{"compound": "MoSbF6", "space_group": "P3", "method": "HSE06", "remark": "not the ground state; doubtful: it includes the strain energy of another functional's geometry", "relative energy vs. R-3 ordering [meV atom⁻¹]": 1.784}
{"compound": "CuPbF6", "space_group": "P3", "method": "N12", "remark": "doubtful: it includes the strain energy of another functional's geometry", "relative energy vs. R-3 ordering [meV atom⁻¹]": 38.09}
{"compound": "CuMoF6", "space_group": "P-3", "method": "WC", "remark": "doubtful: it includes the strain energy of another functional's geometry", "relative energy vs. R-3 ordering [meV atom⁻¹]": 228.5}
{"compound": "cadmium hafnate (CdHfO3)", "space_group": "R32", "system": "R3 chemical order, 12% hetero-pairs", "method": "B3LYP", "remark": "doubtful: it includes the strain energy of another functional's geometry", "relative energy vs. R-3 ordering [meV atom⁻¹]": 164.7}